Computed values

monoclinic Sn$_7$C [Pm] by DFT-r2SCAN -> shortest distance from C to its first shell of neighbours 2.223 Å, longest distance from C to its first shell of neighbours 2.430 Å